MS0 predicts that Ag3Cu3Ti2 (Pmm2) (1 + 1 superlattice) (remark: doubtful: it includes the strain energy of another functional's geometry) has an E_f of 0.0 eV per atom.

r2SCAN predicts that Ta2YLaO8 (P2/c) (2 + 2 superlattice) has an E_f of -3.6 eV per atom.

PBEsol gives B4SbAsP2 (Pm) (2 + 2 superlattice) an E_f of -0.1 eV per atom.

HSE06 gives post-perovskite calcium metastannate an E_f of -2.3 eV per atom.

SCAN+rVV10 gives CuZr2As2 (P6_3/mmc) (remark: doubtful: it includes the strain energy of another functional's geometry) an E_f of -0.9 eV per atom.

optB88-vdW predicts that PtCaSi (P4/nmm) (remark: doubtful: it includes the strain energy of another functional's geometry) has an E_f of -0.8 eV per atom.

RPA@r2SCAN gives hexagonal molybdenum monophosphide an E_f of -0.7 eV per atom.

PBEsol predicts that HfRb2F4Br2 (C2/m) has an E_f of -2.9 eV per atom.

OFR2 predicts that Ni3RuFeCa (P6/mmm) (1 + 1 superlattice) (remark: doubtful: it includes the strain energy of another functional's geometry) has an E_f of 0.1 eV per atom.

r2SCAN gives Pt3Zn3Ta2 (Pmm2) (1 + 1 superlattice) an E_f of -0.4 eV per atom.

LDA predicts that AuCuS2F2 (P2/m) (1 + 1 superlattice) has an E_f of -0.6 eV per atom.

SOGGA predicts that In3AgSbAsSe2 (Pmm2) (1 + 1 superlattice) has an E_f of -0.2 eV per atom.

LDA predicts that Al2Ti2PtRh2 (R3m) (1 + 1 superlattice) (remark: doubtful: it includes the strain energy of another functional's geometry) has an E_f of -0.9 eV per atom.

MS-B86bl gives Ni3Cu3Ta2 (P-6m2) (remark: doubtful: it includes the strain energy of another functional's geometry) an E_f of 0.0 eV per atom.

SCAN gives Pd2AgSn (Fm-3m) an E_f of -0.4 eV per atom.

r2SCAN gives W2TiTa (Pmmm) (3 + 3 superlattice) an E_f of 0.0 eV per atom.